First-principles data

HSE06 run on a Si vacancy near the interface of Al2O3 on 4H-SiC(0001), 3.3 Å into the 4H-SiC from interface 1, the Si face, (0001), of 4H-SiC against Al2O3, at a site bonded to 4 C (remark: one site in one model; this method missed its lab check) finished: thermodynamic charge-state transition energy (-2/-3) measured from the valence band top of amorphous Al2O3 = 4.28 eV, CTL (-2/-3) depth below the a-Al2O3 CBM = 1.15 eV
HSE06 run on missing Al atom near the interface of an Al2O3 film on Al0.25Ga0.75N(0001), 6.0 Å into the Al0.25Ga0.75N from interface 1, the Ga face, (0001), of Al0.25Ga0.75N against Al2O3, at a site bonded to 4 N (remark: one site in one model; this method missed its lab check) finished: thermodynamic charge-state transition energy (-1/-2) measured from the valence band top of amorphous Al2O3 = 2.24 eV, CTL (-1/-2) depth below the a-Al2O3 CBM = 3.19 eV, Et − Ev (-2/-3), Al0.25Ga0.75N = 2.47 eV, EC − Et (-2/-3, Al0.25Ga0.75N) = 1.25 eV, thermodynamic charge-state transition energy (-2/-3) measured from the valence band top of amorphous Al2O3 = 2.67 eV, CTL (-2/-3) depth below the a-Al2O3 CBM = 2.77 eV
r2SCAN run on V_O–2F complex near the interface of a-Al2O3 on a-SiO2, 1.7 Å into the amorphous SiO2 from interface 1 (remark: one site in one model; includes a wider rearrangement of the stack; the same calculation in HSE06 missed its lab check) finished: thermodynamic charge-state transition energy (+1/0) measured from the valence band top of amorphous Al2O3 = 0.12 eV